trigonal Pt3Se4Te2 [P3m1], nanosheet, thickness 1 layer
functional: LDA
remark: doubtful
density of electronic states g(E) within roughly 0.2 eV on either side of the Fermi level: 0.248 states/eV per atom

tetragonal ordered Hf0.5Zr0.5N [I41/amd]
functional: rev-vdW-DF2
density of electronic states g(E) within roughly 0.2 eV on either side of the Fermi level: 0.293 states/eV per atom

WC-type VN(11-20) surface, 6.9 Å thick
functional: PBE
density of electronic states g(E) within roughly 0.2 eV on either side of the Fermi level: 0.702 states/eV per atom

CeSn3 [Pm-3m], (111) surface, 5.4 Å film
functional: PBE
remark: doubtful
density of electronic states g(E) within roughly 0.2 eV on either side of the Fermi level: 1.974 states/eV per atom

orthorhombic Ta2NbGe6(0 0 1) surface [C222], 6.8 Å thick
functional: PBEsol
density of electronic states g(E) within roughly 0.2 eV on either side of the Fermi level: 0.951 states/eV per atom

gamma-TiCu [P4/nmm], (100) surface, 7.8 Å film
functional: PBEsol
density of electronic states g(E) within roughly 0.2 eV on either side of the Fermi level: 0.986 states/eV per atom

TiAuCu2 [P4/mmm]
functional: rVV10
density of electronic states g(E) within roughly 0.2 eV on either side of the Fermi level: 0.763 states/eV per atom
mean Fermi velocity ⟨vF⟩: 2.647 10⁵ m/s
spin polarization near EF: 23.96 %
largest atomic spin magnetic moment: 0.346 μ_B

tetragonal LaNiSi(1 1 0) surface [I41md], 5.8 Å thick
functional: r2SCAN
density of electronic states g(E) within roughly 0.2 eV on either side of the Fermi level: 0.753 states/eV per atom

tetragonal IrGa3(1 0 0) surface [P42/mnm], 13.0 Å thick
functional: PBEsol
density of electronic states g(E) within roughly 0.2 eV on either side of the Fermi level: 0.385 states/eV per atom

hexagonal RbC8(10-10) surface [P6/mmm], 17.1 Å thick
functional: LDA
density of electronic states g(E) within roughly 0.2 eV on either side of the Fermi level: 0.430 states/eV per atom

TaC, (110) slab, approx. thickness 9 Å, Hf instead of the outermost Ta
functional: PBE
density of electronic states g(E) within roughly 0.2 eV on either side of the Fermi level: 0.378 states/eV per atom

fcc Pd(0 0 1) surface, 9.7 Å thick
functional: PBEsol
density of electronic states g(E) within roughly 0.2 eV on either side of the Fermi level: 2.055 states/eV per atom

rutile VO2 [P42/mnm]
functional: PBE
density of electronic states g(E) within roughly 0.2 eV on either side of the Fermi level: 0.513 states/eV per atom
spin polarization near EF: 96.54 %
largest atomic spin magnetic moment: 0.839 μ_B

rock-salt HfC(1 1 0) surface [Fm-3m], 11.5 Å thick
functional: PBE
density of electronic states g(E) within roughly 0.2 eV on either side of the Fermi level: 0.358 states/eV per atom

face-centered cubic Tc(0 0 1) surface, 7.7 Å thick
functional: PBE
density of electronic states g(E) within roughly 0.2 eV on either side of the Fermi level: 1.280 states/eV per atom

trigonal Nb2CN(11-20) surface [P3m1], 8.2 Å thick
functional: PBE
density of electronic states g(E) within roughly 0.2 eV on either side of the Fermi level: 0.565 states/eV per atom